Computed values

Sn4As3 (R-3m), r2SCAN structure
functional: LAK + Boltzmann transport with a constant mean free path
remark: the same calculation in r2SCAN missed its lab check; without dispersion, so weakly bound layers or chains may lie too far apart; the mean Hall coefficient's sign depends on the scattering that is assumed
ordinary R_H (B ∥ a, B → 0, 295 K): 2.74 ×10⁻¹⁰ m³/C
low-field ordinary Hall coeff. (295 K, B ∥ c, n-type negative): 3.37 ×10⁻¹⁰ m³/C
orientationally averaged weak-field ordinary Hall coefficient at 295 K: 2.95 ×10⁻¹⁰ m³/C

MoSi2-type Ti2Zn (I4/mmm)
functional: RPBE + Boltzmann transport with electron-phonon scattering
remark: the same calculation in r2SCAN missed its lab check on Hall coefficients for a constant mean free path
ordinary R_H (B ∥ a, B → 0, 295 K): -1.11 ×10⁻¹⁰ m³/C
low-field ordinary Hall coeff. (295 K, B ∥ c, n-type negative): -0.394 ×10⁻¹⁰ m³/C
orientationally averaged weak-field ordinary Hall coefficient at 295 K: -0.870 ×10⁻¹⁰ m³/C
phonon-limited Hall mobility at 295 K from direction-averaged transport coefficients: 1.6 cm2/V·s

Te₃Y (Cmcm), r2SCAN structure, axes a < c < b
functional: LAK + Boltzmann transport with a constant mean free path
remark: the same calculation in r2SCAN missed its lab check; without dispersion, so weakly bound layers or chains may lie too far apart; so anisotropic that a polycrystal's value can lie far from the mean; numerically unsure, as it hardly conducts in one direction
ordinary R_H (B ∥ a, B → 0, 295 K): -2.85 ×10⁻¹⁰ m³/C
ordinary Hall coefficient R_0 at 295 K in a weak field parallel to b (negative for electron-like carriers): 0.021 ×10⁻¹⁰ m³/C
low-field ordinary Hall coeff. (295 K, B ∥ c, n-type negative): -7.73 ×10⁻¹⁰ m³/C
orientationally averaged weak-field ordinary Hall coefficient at 295 K: -3.52 ×10⁻¹⁰ m³/C

CrB-type BNb, r2SCAN structure, axes c < a < b
functional: LAK + Boltzmann transport with a constant relaxation time
remark: the same calculation in r2SCAN missed its lab check on Hall coefficients for a constant mean free path
ordinary R_H (B ∥ a, B → 0, 295 K): -4.87 ×10⁻¹⁰ m³/C
ordinary Hall coefficient R_0 at 295 K in a weak field parallel to b (negative for electron-like carriers): -4.32 ×10⁻¹⁰ m³/C
low-field ordinary Hall coeff. (295 K, B ∥ c, n-type negative): -8.95 ×10⁻¹⁰ m³/C
orientationally averaged weak-field ordinary Hall coefficient at 295 K: -6.05 ×10⁻¹⁰ m³/C